HSE06 predicts that a (010)-oriented Ga₂Al₃N₅ surface in C2/m (d_slab = 8.2 Å) has a surface energy σ of 1.3 J/m^2.
HSE06 predicts that a (100)-oriented Pt₅NiGeSi₂ surface in I-4m2 (d_slab = 7.8 Å) (remark: doubtful: it includes the strain energy of another functional's geometry) has a surface energy σ of 1.4 J/m^2.
SevenNet-0 (machine-learned potential) gives a (11-20)-oriented IrRh₂CoAl₄ surface in R-3m (d_slab = 4.2 Å) a surface energy σ of 1.9 J/m^2.
PET-OMat-S (machine-learned potential) gives the (010) surface of TiPtSi2 in Pmn21 (11.1 Å film) a surface energy σ of 1.5 J/m^2.
PET-OMat-S (machine-learned potential) predicts that a (10-10)-oriented MgFe₂ surface in P6₃/mmc (d_slab = 8.3 Å) has a surface energy σ of 1.5 J/m^2.
LDA gives a (10-10)-oriented Ca₄RhAg₃ surface in R-3m (d_slab = 5.8 Å) (remark: doubtful: it includes the strain energy of another functional's geometry) a surface energy σ of 1.0 J/m^2.
r2SCAN predicts that the (100) surface of InGa3AlP5 in Imm2 (7.8 Å film) has a surface energy σ of 0.9 J/m^2.
MACE-MPA-0 (machine-learned potential) gives a (100)-oriented CaAl₄ surface in I4/mmm (d_slab = 10.7 Å) a surface energy σ of 0.9 J/m^2.
PBEsol predicts that a (110)-oriented IrCoGa₂ surface in P4/mmm (d_slab = 4.2 Å) has a surface energy σ of 1.8 J/m^2.
PBEsol predicts that a (010)-oriented FeBi₂F₈ surface in C2/m (d_slab = 11.0 Å) has a surface energy σ of 0.4 J/m^2.
PET-OMat-S+D3(BJ) (machine-learned potential) gives the (010) face of roterbärite (CuPdBiSe₃) (d_slab = 7.9 Å) a surface energy σ of 0.8 J/m^2.
r2SCAN+SOC predicts that the (010) surface of WPt2 in Immm (5.9 Å film) has a surface energy σ of 3.2 J/m^2.